Crystal  Symmetry  Case  Method  Remark  Result
InGa3Al2N6  C222  -2% biaxial strain in the (001) plane  r2SCAN  -  calculated smallest direct gap 2.288 eV
cubic CsSbN2  Fd-3m, no. 227  at 4 GPa  LC-ωPBE  -  calculated smallest direct gap 7.731 eV
orthorhombic ordered CsCaAs0.25P0.25Sb0.5  Aem2, no. 39  at 1.5 GPa  r2SCAN  -  calculated smallest direct gap 2.078 eV
Mg3ZnN2O  P4/mmm  -  rVV10  -  calculated smallest direct gap 0.433 eV
rhombohedral ordered Cd0.6Zn0.4Se0.8Te0.2  R3m, no. 160  -  HISS+SOC  -  calculated smallest direct gap 0.743 eV; hole mass (harmonic mean over directions) 0.293 m_e
RbAu2As  Cmcm  on the lattice of CsAu2As  PBEsol  -  calculated smallest direct gap 0.984 eV
tetragonal Rb3SiH7  P4/mbm, no. 127  -  HSE06@PBE  -  calculated smallest direct gap 4.120 eV
orthorhombic calcium magnesium dioxide  Pmmn, no. 59  -  HSEsol  -  calculated smallest direct gap 5.807 eV; hole mass (harmonic mean over directions) 0.889 m_e
C26H10N4Te4  P-1  -  r2SCAN+rVV10  doubtful: the gap is so narrow that the bands may be crossed or inverted  calculated smallest direct gap 0.230 eV
Sc3AlN4  P2/m  +1.5% biaxial strain in the (100) plane  HSE06  -  calculated smallest direct gap 1.245 eV
orthorhombic ordered GeS0.75Se0.25  Pmm2, no. 25  -  HSE06  -  calculated smallest direct gap 1.307 eV
trigonal Ge2As2Te5  P-3m1, no. 164  +1% uniaxial strain along [0001]  B3LYP  -  calculated smallest direct gap 1.131 eV